Computed values

Ir2HfGa in I4/mmm by r2SCAN -> resistivity times mean free path along worst axis 74.4 ×10⁻¹⁶ Ω m²
Tl5ScSe4 in C2/m by r2SCAN+rVV10 -> volume 29.2 Å³/atom